Calculated properties

According to DFT-r2SCAN, Al6 La1 Ni1 (P4/mmm) has a ρλ figure of merit along the worst transport axis of 27.2 ×10⁻¹⁶ Ω m².
According to DFT-r2SCAN, Ca4MgB3N6 (Im-3m) has a single-crystal elastic constant C11 of 147 GPa, a single-crystal elastic constant C12 of 74.4 GPa and a single-crystal elastic constant C44 of 48.8 GPa.